formula	symmetry	case	functional	remark	result	lab value
Al2ScZn	F-43m	on the lattice of Mg2ScZn	r2SCAN	doubtful	density of states within about 0.2 eV of the Fermi energy 0.719 states/eV per atom; average electron speed at the Fermi level 6.257 10⁵ m/s	-
VWP$_2$	Pmc2$_1$	-	N12	-	density of states within about 0.2 eV of the Fermi energy 0.564 states/eV per atom	-
high-temperature hexagonal BaAl$_2$O$_4$	-	-	MS2	-	E$_f$ -3.25 eV atom⁻¹	BaAl2O4 (P63): formation enthalpy -2326 kJ/mol
Hf$_3$As$_4$	I$\bar{4}$3d	-	PET-OMat-S (machine-learned potential)	-	lowest q = 0 optical phonon frequency ν$_{opt}$ (minus sign if imaginary) 52.94 cm-1	-
MgAsO3	R-3	-	PBEsol	-	θ$_D$^el 666.1 K	-
CoGa$_2$Se$_4$	I$\bar{4}$2m	(001) biaxial strain, ε = +0.75%	TASK	-	calculated bandgap 1.30 eV	-
ZrPd5	Cmmm	-	r2SCAN	without LO-TO splitting	highest optical phonon frequency at Γ 201 cm-1	-
Pb$_4$S$_2$SeTe	I$\bar{4}$m2	-	HISS	-	electron effective mass m* 0.17 m_e	-
MgPt$_2$	P$\bar{6}$2m	-	rev-vdW-DF2	doubtful: it includes the strain energy of another functional's geometry	E$_f$ -0.51 eV atom⁻¹	-
BaCaCu	I4mm	-	PBEsol+SOC	doubtful: it includes the strain energy of another functional's geometry	E$_f$ 0.04 eV atom⁻¹	-
NiAs-type TiS	-	-	PBEsol+DMFT	-	largest long-lived d-shell local moment in the paramagnetic state 0.217 Bohr magnetons; instantaneous d-shell moment (maximum over sites) 1.621 Bohr magnetons; quasiparticle mass enhancement 1.286	-
CaCu$_2$In	P4/mmm	-	vdW-DF-cx	-	E$_f$ 0.00 eV atom⁻¹	-